| crystal | symmetry | method | result |
|---|---|---|---|
| ordered Mg0.5Cd0.5Cu2O3 | Pmm2 | PBEsol | incompressibility 91 GPa |
| Ca2SrTeSe2 | Cm | PET-OMat-S (machine-learned potential) | ΔE_f -1.89 eV per atom |